NiAs-type titanium arsenide, -0.8% biaxial strain in the (0001) plane by PBE => average DOS within approximately ±0.2 eV of the Fermi level 0.846 states/eV per atom, Fermi-surface average of v$_{F}$ 2.888 10⁵ m/s, E$_{strained}$ − E$_{unstrained}$ 0.938 meV per atom, avg. in-plane stress (+ = tension) -1.109 GPa